First-principles data

[DFT-r2SCAN] V3S3SeTe2 in Cm (remark: doubtful: it includes the strain energy of another functional's geometry): heat of formation = -0.80 eV/atom
[DFT-PBEsol] Ir4RhAl5 in P4/m: heat of formation = -0.96 eV/atom
[r²SCAN+D3(BJ)] BiSbS2F2 in Pmn21, orthorhombic: heat of formation = -1.36 eV/atom
[DFT (LDA)] NiZnH3 in Pm-3m, cubic: heat of formation = 0.07 eV/atom
[rev-vdW-DF2] CoMg2Sr3O6 in C2, monoclinic (remark: doubtful: it includes the strain energy of another functional's geometry): heat of formation = -2.51 eV/atom
[vdW-DF] Mg2SrAsSb in P3m1, trigonal: heat of formation = -0.96 eV/atom
[DFT-HSE06] Y3PSe2 in P-3m1, trigonal (remark: doubtful: it includes the strain energy of another functional's geometry): heat of formation = -2.01 eV/atom
[PBEsol+SOC] Cd2ZnSTe2 in P3m1, trigonal: heat of formation = -0.38 eV/atom